Ra2P2S6 (No. 14) was studied in r²SCAN+rVV10, where its ΔE_f equals -1.37 eV atom⁻¹.